We ran rev-vdW-DF2 on an ordered monolayer of the phosphonic acid C4H11O3P (R-PO(OH)2 → RPO3* + H2, R = butyl) on adsorbate-free Pt(111) surface (3.75 × 10¹⁴ molecules/cm², 1 per cell) (remark: not checked against measurements) and found that its monolayer formation energy per molecule from the uncoated substrate and the vapor (negative values favorable) is -0.08 eV, its grafting energy per unit area from the vapour onto the ungrafted surface (negative = favourable) is -0.3 eV/nm² and its substrate work function before coating is 5.99 eV. We ran transition-state theory on rev-vdW-DF2//r2SCAN+rVV10 on the reaction H(g) + NH2* → NH* + H2(g) (abstraction by a radical) at a surface Si atom on otherwise H-covered 3C-SiC(001)-2×1 (a neighbouring Si bears H, 1.52 nm² cell) (remark: r2SCAN+rVV10 missed its lab check on barriers; an electron probably moves on adsorption; the surface has already gained unpaired spins) and found that its log10(k/s⁻¹) from the adsorbed state at 1100 °C is 11.3, its log10(k/s⁻¹) from the adsorbed state at 1350 °C is 11.8 and its log10(k/s⁻¹) from the adsorbed state at 1600 °C is 12.1.